Computed values

Task: estimate the r2SCAN result for a (11-20)-oriented IrAlSi$_6$ surface (space group R-3, #148) (remark: may be polar).
Answer: surface energy σ 1.46 J/m^2